Simulation summary

| formula | system | theory | remark | formation enthalpy [eV] |
|---|---|---|---|---|
| AuCu3-type uranium trialuminide | point defect H<sub>i</sub><sup>0</sup>, 32-atom cell, U-rich | DFT (r2SCAN) | doubtful: it includes the strain energy of another functional's geometry | 0.2 |